1. monoclinic Fe2O(SO4)2 (C2/m, No. 12): harmonic phonons (r²SCAN+U, with PBEsol+U's Born charges) lowest optical phonon frequency at Γ from r2SCAN+U (negative if imaginary) 13 cm-1, highest Γ-point phonon frequency without LO-TO splitting (r2SCAN+U) 1208 cm-1, r2SCAN+U frequency of the lowest cell-doubling zone-boundary phonon (imaginary modes listed as negative) -15 cm-1, r2SCAN+U most negative phonon frequency (0 if no imaginary modes) -18 cm-1, maximum phonon frequency (r2SCAN+U) 1271 cm-1
2. 2H-BaNiO3 (P63/mmc), at: M: r²SCAN+U, harmonic lowest optical phonon frequency at Γ from r2SCAN+U (negative if imaginary) 33 cm-1, highest Γ-point phonon frequency without LO-TO splitting (r2SCAN+U) 647 cm-1, r2SCAN+U frequency of the lowest cell-doubling zone-boundary phonon (imaginary modes listed as negative) -18 cm-1, r2SCAN+U most negative phonon frequency (0 if no imaginary modes) -21 cm-1, maximum phonon frequency (r2SCAN+U) 668 cm-1, lowest phonon at M (negative if imaginary) by r2SCAN+U -18 cm⁻¹
3. monoclinic iron vanadium oxide (FeV2O6) (C2/c, No. 15): harmonic phonons (r²SCAN+U, with PBEsol+U's Born charges) lowest optical phonon frequency at Γ from r2SCAN+U (negative if imaginary) 66 cm-1, highest Γ-point phonon frequency without LO-TO splitting (r2SCAN+U) 952 cm-1, r2SCAN+U frequency of the lowest cell-doubling zone-boundary phonon (imaginary modes listed as negative) -369 cm-1, r2SCAN+U most negative phonon frequency (0 if no imaginary modes) -369 cm-1, maximum phonon frequency (r2SCAN+U) 1016 cm-1
4. monoclinic Rb2Cu9CdV6O26 (Pm, No. 6): harmonic phonons (r²SCAN+U, with PBEsol+U's Born charges) lowest optical phonon frequency at Γ from r2SCAN+U (negative if imaginary) 32 cm-1, highest Γ-point phonon frequency without LO-TO splitting (r2SCAN+U) 945 cm-1, r2SCAN+U frequency of the lowest cell-doubling zone-boundary phonon (imaginary modes listed as negative) 8 cm-1, r2SCAN+U most negative phonon frequency (0 if no imaginary modes) 0 cm-1, maximum phonon frequency (r2SCAN+U) 985 cm-1, average phonon frequency (r2SCAN+U) 355 cm-1